With DFT-HSE06, we obtain for the (110) surface of HfTiTe4 (space group Imma) (8.3 Å film) (remark: doubtful) a theoretical smallest direct gap of 0.328 eV.

With EAM (force field), we obtain for TaW2Mo2 (space group R-3m) a volume of 16.2 Å³ per atom.

With DFT-HSE06, we obtain for the (10-10) surface of Ag2Cr2TiSe6 (space group P-31m) (10.8 Å film) (remark: doubtful: it includes the strain energy of another functional's geometry) a surface energy of 0.55 J/m².

Calculations on Nb4NiPt3 (space group Fmm2) with DFT-PBEsol yield a volume of 15.4 Å³ per atom.

With DFT-PBEsol, we obtain for PdPt$_{4}$Ru (space group P4/mmm, No. 123) an elastic constant C33 of 379.1 GPa, an elastic constant C44 of 113.4 GPa, a Poisson's ratio (Hill average) of 0.336, a longitudinal speed of sound in a polycrystal of 4.746 km/s, a transverse speed of sound in a polycrystal of 2.360 km/s and an elastic Debye temperature of 322.4 K.

Calculations on the (100) surface of Al3B2As5 (space group Imm2) (3.7 Å film) with DFT-HSE06 yield an electron affinity of 3.78 eV.

With HSE06+D3(BJ), we obtain for Se$_{6}$TaTiZr (space group R3, No. 146) a theoretical band gap of 0.00 eV.

With DFT (LDA), we obtain for the (110) Hg2CuTi-type CoGeMn$_{2}$ surface (8.0 Å thick layer) (remark: doubtful) a density of states within about 0.2 eV of the Fermi level of 0.959 states/eV per atom and a largest spin moment on one atom of 2.823 μB.

With r2SCAN+D3(BJ)-ATM, we obtain for MoN$_{8}$W$_{7}$ (space group Imm2, No. 44) (remark: doubtful: it includes the strain energy of another functional's geometry) an energy of mixing from MoN and WN in the P63/mmc structure of 7.614 meV/atom.

With DFT-r2SCAN, we obtain for SiTi$_{3}$ (space group Cmcm, No. 63) (remark: doubtful: the cell's symmetry or starting geometry may have kept it from a lower structure) a lattice constant a of 5.759 Å, a lattice constant b of 9.546 Å and a lattice constant c of 4.496 Å.

Calculations on L10 AuCu (space group P4/mmm, No. 123) with mBEEF yield a density of states within about 0.4 eV of the Fermi level of 0.271 states/eV per atom.

With r2SCAN+SOC, we obtain for the (010) BiLa$_{3}$NP surface (space group P2$_{1}$/m, No. 11) (6.5 Å thick layer) an ionization energy of 2.31 eV.

Calculations on a film, in (10$\bar{1}$0) orientation, of Ga$_{3}$Sr$_{2}$Zn$_{6}$ (film thickness ~13 Å, plane indexed on the ordered lattice, In replacing the outermost Ga atoms) with SOGGA yield a density of states within about 0.2 eV of the Fermi level of 0.398 states/eV per atom.

Calculations on NbSn2PtSe8 (space group P2/m) with rev-vdW-DF2 yield a formation energy of -0.41 eV per atom.

Calculations on the point defect $\mathrm{Sc_{Ca}}$ in CaIr$_{2}$NbTi (space group I$\bar{4}$m2, No. 119) (1/5 substitution) with DFT-HSE06 yield a density of states within about 0.4 eV of the Fermi level of 0.480 states/eV per atom.

Calculations on Ir$_{5}$Pd (space group P4/mmm, No. 123) with DFT-PBEsol yield a volume of 14.2 Å³ per atom.